Simulation summary

optB88-vdW gives monoclinic Sn<sub>4</sub>Ag<sub>2</sub>Ni (C2/m, monoclinic) (remark: doubtful: it includes the strain energy of another functional's geometry) a formation energy of -0.04 eV/atom.

HSE06 gives TiNbN2 (P4/mmm) (+0.8% biaxial strain in the (001) plane) a density of states within about 0.2 eV of the Fermi level of 0.330 states/eV per atom, a mean Fermi velocity of 10.93 10⁵ m/s and a mean in-plane stress, positive in tension of 6.252 GPa.

SevenNet-l3i5 (machine-learned potential) predicts that hexagonal In<sub>3</sub>Cu<sub>2</sub>Ti<sub>3</sub> (P-62m, hexagonal) (remark: without LO-TO splitting) has a highest zone-center phonon of 201 cm-1.

MS-PBEl predicts that monoclinic SnMg<sub>3</sub>SrN<sub>4</sub> (Cm, monoclinic) (remark: doubtful) has a hole mass (harmonic mean over directions) of 1.176 m_e.

PBEsol gives Zr3Ti3C2N4 (Pmm2) (+2.4% uniaxial strain along [010], other dimensions held) a density of states within about 0.4 eV of the Fermi level of 0.342 states/eV per atom, an energy relative to the unstrained cell of 9.889 meV/atom and a uniaxial stress, positive in tension of 11.68 GPa.

HSE06 gives rhombohedral Al<sub>7</sub>Ag<sub>2</sub>Y<sub>3</sub> (R-3m, rhombohedral) a calculated band gap of 0.00 eV.

r2SCAN gives trigonal Ti<sub>3</sub>Rh<sub>2</sub>Ni (P-3m1, trigonal) (in the unit cell of NiRh<sub>2</sub>Al<sub>3</sub>) a mean distance to the nearest neighbour of 2.525 Å and a mean distance from the Ti site to its first shell of neighbours of 2.682 Å.

PBEsol+D3 predicts that tetragonal CO<sub>2</sub> (P4<sub>2</sub>/mnm, tetragonal) (pressure: 2 GPa) (remark: doubtful) has a hole mass (harmonic mean over directions) of 2.485 m_e.

HSE03 gives ScHI2 (R3m) (+4.5% shear strain between [1-100] and [0001]) (remark: doubtful) an electron effective mass of 1.01 m_e.

r2SCAN gives tetragonal Bi<sub>2</sub>S<sub>2</sub>Te (I4/mmm, tetragonal) a density of 7.251 g/cm³, a mean distance to the nearest neighbour of 2.935 Å, a lattice constant a of 4.601 Å, a lattice constant c of 13.19 Å and a mean distance from the S site to its 4 nearest neighbours of 2.737 Å.

PBEsol gives rutile SnO<sub>2</sub> (P4<sub>2</sub>/mnm, tetragonal) (biaxially strained by -1.5% in the (100) plane) an electron effective mass of 0.20 m_e. In experiments on unstrained SnO2 (P42/mnm), the electron mass is 0.3 m_e (density-of-states).

optB88-vdW gives orthorhombic Zr<sub>3</sub>Ge<sub>4</sub> (Cmcm, orthorhombic) (remark: doubtful: it includes the strain energy of another functional's geometry) a formation energy of -0.61 eV/atom.